At the DFT-r2SCAN level, Mg2ZrZn (P4mm) shows an interband contribution to ε_2 at 3 eV of 19 and an interband contribution to ε_2 at 5 eV of 3.4.

According to r2SCAN+rVV10, Rb₂Pd₃P₂ (C2) has an interband contribution to ε_2 at 0.5 eV of 20, an interband contribution to ε_2 at 0.75 eV of 17, an interband contribution to ε_2 at 1 eV of 11, an interband contribution to ε_2 at 1.25 eV of 9.0, an interband contribution to ε_2 at 1.5 eV of 6.3 and an interband contribution to ε_2 at 2 eV of 7.7.

At the DFT-r2SCAN level, Ca₂Ga₃Al₄Ge (P4̄m2) shows an enthalpy of formation of -0.33 eV atom⁻¹.

According to DFT-r2SCAN, Li4RuH6 (R-3c) has a magnitude of e²qQ/h at the H site of 0.064 MHz and a frequency of the uppermost H NQR line of 0.050 MHz.